compound & symmetry & case & functional & remark & substitution energy [eV] \\
\hline
ThSi2-type yttrium disilicide & - & substitutional Cd impurity at the Y site (CdY), 1 out of 18 & r2SCAN & - & 3.91 \\
ordered Hf0.5Ti0.5Nb3 & #65 & substitutional Ta impurity at the Nb site (TaNb) (next to 2 Hf, 10 Nb and 2 Ti), 1 out of 24 & PET-OMat-S (machine-learned potential) & - & 0.02 \\
Nb2MoVS8 & #187 & substitutional P impurity at the S site (P_S) (site 2 of 4), 1 out of 24 & MACE-MPA-0 (machine-learned potential) & doubtful: it includes the strain energy of another functional's geometry & 1.34 \\
monoclinic Nb6C5 & #12 & substitutional Pb impurity at the Nb site (PbNb) (site 2 of 2), 1 out of 18 & PBEsol & - & 6.88 \\
Hf2NbC3 & #164 & substitutional Zr impurity at the Nb site (ZrNb), 1 out of 4 & r2SCAN+rVV10+SOC & - & -0.72 \\
Zn2SnSe4 & I-42m & Sb substituting for Sn, 1 in 5 & r2SCAN & - & 1.47 \\
LaCu2Sb2 & Cmme & Cd substituting for Sb (4-fold site), 1 in 12 & r2SCAN-L & doubtful: it includes the strain energy of another functional's geometry & -0.02 \\
Ti4InBiN2 & P-6m2 & B substituting for N, 1 in 8 & PBEsol & - & 2.32 \\
Ti6Rh7Al16 & #225 & substitutional Cu impurity at the Rh site (CuRh) (site 1 of 2), 1 out of 7 & BEEF-vdW & - & 1.46 \\
W2TiSi2C5 & P3m1 & Ga substituting for Si (site 2 of 2), 1 in 8 & r2SCAN+SOC & doubtful: it includes the strain energy of another functional's geometry & 0.72 \\
YRuP & #189 & substitutional Au impurity at the Ru site (AuRu), 1 out of 9 & HSE06 & - & 0.92 \\
zinc-blende GaP & F-43m & B substituting for Ga, 1 in 27 & PBEsol & - & 1.16 \\
Sb2STe2 & #166 & substitutional Cd impurity at the Sb site (CdSb), 1 out of 14 & r2SCAN+rVV10 & - & -0.29 \\
Ni7Sn & Fm-3m & Co substituting for Ni (next to 12 Ni), 1 in 28 & LDA & doubtful: it includes the strain energy of another functional's geometry & 0.00 \\
TaNb2VN4 & #187 & substitutional Ti impurity at the vanadium site (Ti_V), 1 out of 4 & r2SCAN & - & -0.91 \\
Zr3AlN2 & #194 & substitutional O impurity at the N site (ON), 1 out of 12 & SevenNet-0 (machine-learned potential) & - & -1.03 \\
BaNiO2 & #63 & substitutional Au impurity at the Ni site (AuNi), 1 out of 8 & HSE06 & doubtful: it includes the strain energy of another functional's geometry & 4.01 \\
1T-zirconium(IV) telluride & - & substitutional Ba impurity at the Zr site (BaZr), 1 out of 9 & TM & doubtful: it includes the strain energy of another functional's geometry & 1.49 \\
strontium tin oxide & #74 & substitutional Ge impurity at the Sn site (GeSn), 1 out of 6 & r2SCAN & - & 0.45 \\
Hf3CrAl2C2 & #156 & substitutional Si impurity at the C site (SiC) (next to 3 Cr and 3 Hf), 1 out of 8 & PBEsol & - & 0.66 \\
HfTa2Nb3N6 & #187 & substitutional O impurity at the N site (ON) (next to 6 Nb), 1 out of 24 & BEEF-vdW & doubtful: it includes the strain energy of another functional's geometry & -0.89 \\
ordered In0.25Al0.75P & #160 & substitutional Ti impurity at the In site (TiIn), 1 out of 4 & PET-OMat-S (machine-learned potential) & - & -0.46 \\
Cd2Hg3Zn3S8 & #81 & substitutional Bi impurity at the Zn site (BiZn) (site 1 of 2), 1 out of 6 & HSE06 & doubtful: it includes the strain energy of another functional's geometry & 3.19 \\
SrZnC2N4 & #11 & substitutional S impurity at the N site (SN) (site 2 of 3), 1 out of 16 & r2SCAN & - & 2.11 \\
lanthanum stannate & #227 & substitutional Na impurity at the Sn site (NaSn), 1 out of 8 & SevenNet-l3i5 (machine-learned potential) & - & 6.11 \\
TaW3S2Se6 & #25 & substitutional Cl impurity at the Se site (ClSe) (site 1 of 3), 1 out of 12 & optB88-vdW & doubtful: it includes the strain energy of another functional's geometry & 0.12 \\
AgAl3As2Te2 & #115 & substitutional I impurity at the Te site (ITe), 1 out of 8 & HSE06 & doubtful: it includes the strain energy of another functional's geometry & 1.44 \\
Zr3AlC2 MAX phase & - & substitutional In impurity at the Al site (InAl), 1 out of 6 & r2SCAN & - & -0.32 \\
PtAgCuAl9 & #99 & substitutional Zn impurity at the Al site (ZnAl) (site 9 of 9), 1 out of 36 & r2SCAN & - & 0.03 \\
Pt2Ga2Al & P-3m1 & Sn substituting for Ga, 1 in 18 & LDA & doubtful: it includes the strain energy of another functional's geometry & 0.59 \\
TiTa2WN4 & P3m1 & Pb substituting for Ta (site 1 of 2), 1 in 8 & r2SCAN & - & 7.03 \\
L11-ordered AuCu & - & substitutional Ni impurity at the Au site (NiAu), 1 out of 16 & PBEsol & - & 0.09 \\